Computed values

Calculations on Fd-3m diamond doped to a level of 1.4×10²¹/cm³ by replacing 0.781% of its C with Sn (periodic array of neutral dopants, at the undoped r2SCAN lattice, no spin-orbit coupling) with DFT (r2SCAN) (remark: not checked against measurements) yield a number of free carriers per dopant in the host's bands of 0.00.
With LAK on r²SCAN+rVV10 geometries, we obtain for 2H-MoTe₂ (P63/mmc) substitutionally doped with nitrogen to 4.1×10²⁰ cm⁻³ (1.56% of the tellurium sites) (bulk layered crystal, periodic array of neutral dopants, at the undoped r2SCAN+rVV10 lattice, no spin-orbit coupling) (remark: not checked against measurements; one dopant per cell can't show mixed charge states) a number of free carriers per dopant in the host's bands of 0.00.
Calculations on SiGe (F-43m) with O on 1.56% of the Ge sites (3.7×10²⁰ cm⁻³) (ordered alloy, periodic array of neutral dopants, at the undoped r2SCAN lattice, site symmetry mm2, no spin-orbit coupling) with DFT (r2SCAN) (remark: not checked against measurements; one dopant per cell can't show mixed charge states) yield a number of free carriers per dopant in the host's bands of 0.00.
Calculations on F-43m 3C-SiC with Cd impurities filling 3.12% of the Si sites (N_Cd = 1.5×10²¹ cm⁻³) (periodic array of neutral dopants, at the undoped r2SCAN lattice, no spin-orbit coupling) with HSE06 on r²SCAN geometries (remark: not checked against measurements; one dopant per cell can't show mixed charge states) yield a number of free carriers per dopant in the host's bands of 0.00.
Calculations on Zn2SnO4 (P4122) with Ge on 25% of the Sn sites (3.1×10²¹ cm⁻³) (periodic array of neutral dopants, at the undoped r2SCAN lattice, no spin-orbit coupling) with HSE06 on r²SCAN geometries (remark: not checked against measurements) yield a number of free carriers per dopant in the host's bands of 0.00 and a calculated band gap of the undoped host of 3.228 eV.
Calculations on monoclinic β-Ga₂O₃ (C2/m) with 4.17% of the Ga atoms replaced by Mn (1.6×10²¹ cm⁻³) (periodic array of neutral dopants, site beside 6 O, at the undoped r2SCAN lattice, site symmetry m, no spin-orbit coupling) with HSE06 on r²SCAN geometries (remark: not checked against measurements; another form is close in energy, and other methods may prefer it; one dopant per cell can't show mixed charge states) yield a number of free carriers per dopant in the host's bands of 0.00.
Calculations on C-doped AlAs (F-43m, 3.4×10²⁰ cm⁻³, 1.56% of Al sites substituted) (periodic array of neutral dopants, at the undoped r2SCAN lattice, no spin-orbit coupling) with TASK on r²SCAN geometries (remark: not checked against measurements; one dopant per cell can't show mixed charge states) yield a number of free carriers per dopant in the host's bands of 0.00.
Calculations on F-43m 3C-SiC with S impurities filling 6.25% of the Si sites (N_S = 3.0×10²¹ cm⁻³) (periodic array of neutral dopants, at the undoped r2SCAN lattice, site symmetry 3m, no spin-orbit coupling) with LAK on r²SCAN geometries (remark: not checked against measurements; another form is close in energy, and other methods may prefer it; one dopant per cell can't show mixed charge states) yield a number of free carriers per dopant in the host's bands of 0.00.
Calculations on Si₃Ge (space group P-4m2) with 12.5% of the Ge atoms replaced by Pb (1.5×10²¹ cm⁻³) (ordered alloy, periodic array of neutral dopants, at the undoped r2SCAN lattice, no spin-orbit coupling) with LAK on r²SCAN geometries (remark: not checked against measurements) yield a number of free carriers per dopant in the host's bands of 0.00.
With TASK on r²SCAN geometries, we obtain for ZnO (hexagonal, P63mc) with 6.25% Mn occupancy on the Zn site (2.6×10²¹ cm⁻³) (periodic array of neutral dopants, at the undoped r2SCAN lattice, no spin-orbit coupling) (remark: not checked against measurements; one dopant per cell can't show mixed charge states) a number of free carriers per dopant in the host's bands of 0.00.
With TASK on r²SCAN+rVV10 geometries, we obtain for 2H-MoTe₂ (P63/mmc) substitutionally doped with selenium to 5.4×10²⁰ cm⁻³ (2.08% of the tellurium sites) (bulk layered crystal, periodic array of neutral dopants, at the undoped r2SCAN+rVV10 lattice, no spin-orbit coupling) (remark: not checked against measurements) a number of free carriers per dopant in the host's bands of 0.00.
Calculations on cubic ZnS (F-43m) with Ga on 6.25% of the Zn sites (1.6×10²¹ cm⁻³) (periodic array of neutral dopants, at the undoped r2SCAN lattice, no spin-orbit coupling) with HSE06 on r²SCAN geometries (remark: not checked against measurements; one dopant per cell can't show mixed charge states) yield a number of free carriers per dopant in the host's bands of 0.00.
With DFT (r2SCAN), we obtain for heavily N-doped Si₃Ge (P-4m2) with 3.12% substitution on the Ge sublattice (3.8×10²⁰ cm⁻³) (ordered alloy, periodic array of neutral dopants, at the undoped r2SCAN lattice, site symmetry m, no spin-orbit coupling) (remark: not checked against measurements; another form is close in energy, and other methods may prefer it; one dopant per cell can't show mixed charge states) a number of free carriers per dopant in the host's bands of 0.00.
Calculations on MgZnO2 (Pmc21) with Hf on 3.12% of the Zn sites (6.6×10²⁰ cm⁻³) (ordered alloy, periodic array of neutral dopants, at the undoped r2SCAN lattice, no spin-orbit coupling) with DFT (r2SCAN) (remark: not checked against measurements; one dopant per cell can't show mixed charge states) yield a number of free carriers per dopant in the host's bands of 0.00.
With TASK on r²SCAN geometries, we obtain for rutile GeO₂ (P42/mnm) with Sn at 2.08% of the Ge positions and a dopant density of 7.5 × 10²⁰ /cm³ (periodic array of neutral dopants, at the undoped r2SCAN lattice, no spin-orbit coupling) (remark: not checked against measurements) a number of free carriers per dopant in the host's bands of 0.00.
Calculations on InAs (F-43m) with Ga on 1.56% of the In sites (2.8×10²⁰ cm⁻³) (periodic array of neutral dopants, at the undoped r2SCAN+rVV10 lattice, no spin-orbit coupling) with DFT (r2SCAN) (remark: not checked against measurements) yield a number of free carriers per dopant in the host's bands of 0.00.
With TASK on r²SCAN+rVV10 geometries, we obtain for 2H-WSe₂ (P63/mmc) substitutionally doped with tellurium to 6.7×10²⁰ cm⁻³ (2.08% of the selenium sites) (bulk layered crystal, periodic array of neutral dopants, at the undoped r2SCAN+rVV10 lattice, no spin-orbit coupling) (remark: not checked against measurements) a number of free carriers per dopant in the host's bands of 0.00.
With TASK on r²SCAN geometries, we obtain for InAlP₂, P-4m2 phase, with 1.56% of P replaced by Si (3.4 × 10^20 cm^-3) (ordered alloy, periodic array of neutral dopants, at the undoped r2SCAN lattice, no spin-orbit coupling) (remark: not checked against measurements; one dopant per cell can't show mixed charge states) a number of free carriers per dopant in the host's bands of 0.00.
With LAK on r²SCAN geometries, we obtain for O-doped SiGe (F-43m, 7.3×10²⁰ cm⁻³, 3.12% of Ge sites substituted) (ordered alloy, periodic array of neutral dopants, at the undoped r2SCAN lattice, site symmetry mm2, no spin-orbit coupling) (remark: not checked against measurements; one dopant per cell can't show mixed charge states) a number of free carriers per dopant in the host's bands of 0.00.
Calculations on Si3Ge (P-4m2) with N on 1.04% of the Si sites (3.8×10²⁰ cm⁻³) (ordered alloy, periodic array of neutral dopants, site beside 4 Si, at the undoped r2SCAN lattice, site symmetry m, no spin-orbit coupling) with DFT (r2SCAN) (remark: not checked against measurements; another form is close in energy, and other methods may prefer it; one dopant per cell can't show mixed charge states) yield a number of free carriers per dopant in the host's bands of 0.00.
Calculations on 2H-MoS₂ (P63/mmc) substitutionally doped with selenium to 7.7×10²⁰ cm⁻³ (2.08% of the sulfur sites) (bulk layered crystal, periodic array of neutral dopants, at the undoped r2SCAN+rVV10 lattice, no spin-orbit coupling) with r²SCAN on r²SCAN+rVV10 geometries (remark: not checked against measurements) yield a number of free carriers per dopant in the host's bands of 0.00.
With DFT (r2SCAN), we obtain for 3C-SiC (F-43m) at a substitutional Pb doping level of 7.6×10²⁰/cm³ (1.56% of Si sites) (periodic array of neutral dopants, at the undoped r2SCAN lattice, no spin-orbit coupling) (remark: not checked against measurements) a number of free carriers per dopant in the host's bands of 0.00.
Calculations on InGaZnO4 (R3m) with Y on 11.1% of the In sites (1.4×10²¹ cm⁻³) (crystal with Ga and Zn in separate layers, periodic array of neutral dopants, at the undoped r2SCAN lattice, no spin-orbit coupling) with DFT (r2SCAN) (remark: not checked against measurements) yield a number of free carriers per dopant in the host's bands of 0.00.
With LAK on r²SCAN geometries, we obtain for Sb-doped GaAs (F-43m, 3.4×10²⁰ cm⁻³, 1.56% of As sites substituted) (periodic array of neutral dopants, at the undoped r2SCAN lattice, no spin-orbit coupling) (remark: not checked against measurements) a number of free carriers per dopant in the host's bands of 0.00.
With LAK on r²SCAN geometries, we obtain for In2O3 (Ia-3) with Bi on 3.12% of the In sites (9.5×10²⁰ cm⁻³) (periodic array of neutral dopants, site beside 6 O, at the undoped r2SCAN lattice, site symmetry -3, no spin-orbit coupling) (remark: not checked against measurements; another form is close in energy, and other methods may prefer it; one dopant per cell can't show mixed charge states) a number of free carriers per dopant in the host's bands of 0.00.
Calculations on V-doped InGaZnO₄ (R3m, 11.1% of In sites substituted, 1.4×10²¹ cm⁻³) (crystal with Ga and Zn in separate layers, periodic array of neutral dopants, at the undoped r2SCAN lattice, site symmetry m, no spin-orbit coupling) with HSE06 on r²SCAN geometries (remark: not checked against measurements; another form is close in energy, and other methods may prefer it; the relaxation didn't fully converge; one dopant per cell can't show mixed charge states) yield a number of free carriers per dopant in the host's bands of 0.00.
Calculations on S-doped InGaZnO₄ (R3m, 2.78% of O sites substituted, 1.4×10²¹ cm⁻³) (crystal with Ga and Zn in separate layers, periodic array of neutral dopants, site beside 1 Ga and 3 Zn, at the undoped r2SCAN lattice, site symmetry m, no spin-orbit coupling) with TASK on r²SCAN geometries (remark: not checked against measurements; another form is close in energy, and other methods may prefer it) yield a number of free carriers per dopant in the host's bands of 0.00.
Calculations on 2H-MoS₂ (P63/mmc) substitutionally doped with fluorine to 7.7×10²⁰ cm⁻³ (2.08% of the sulfur sites) (bulk layered crystal, periodic array of neutral dopants, at the undoped r2SCAN+rVV10 lattice, site symmetry m, no spin-orbit coupling) with TASK on r²SCAN+rVV10 geometries (remark: not checked against measurements; another form is close in energy, and other methods may prefer it; one dopant per cell can't show mixed charge states) yield a number of free carriers per dopant in the host's bands of 0.00.
Calculations on 2H-WSe₂ (P63/mmc) substitutionally doped with silicon to 6.7×10²⁰ cm⁻³ (2.08% of the selenium sites) (bulk layered crystal, periodic array of neutral dopants, at the undoped r2SCAN+rVV10 lattice, no spin-orbit coupling) with TASK on r²SCAN+rVV10 geometries (remark: not checked against measurements; one dopant per cell can't show mixed charge states) yield a number of free carriers per dopant in the host's bands of 0.00.
With LAK on r²SCAN geometries, we obtain for AlN (hexagonal, P63mc) with 6.25% Se occupancy on the N site (3.0×10²¹ cm⁻³) (periodic array of neutral dopants, at the undoped r2SCAN lattice, no spin-orbit coupling) (remark: not checked against measurements; the structure may be peculiar to so small a cell; one dopant per cell can't show mixed charge states) a number of free carriers per dopant in the host's bands of 0.00.
With TASK on r²SCAN geometries, we obtain for GaP (F-43m) with O on 1.56% of the P sites (3.9×10²⁰ cm⁻³) (periodic array of neutral dopants, at the undoped r2SCAN lattice, no spin-orbit coupling) (remark: not checked against measurements; one dopant per cell can't show mixed charge states) a number of free carriers per dopant in the host's bands of 0.00.
Calculations on InAs (F-43m) with F on 3.12% of the As sites (5.6×10²⁰ cm⁻³) (periodic array of neutral dopants, at the undoped r2SCAN+rVV10 lattice, site symmetry mm2, no spin-orbit coupling) with TASK on r²SCAN geometries (remark: not checked against measurements; one dopant per cell can't show mixed charge states) yield a number of free carriers per dopant in the host's bands of 0.00.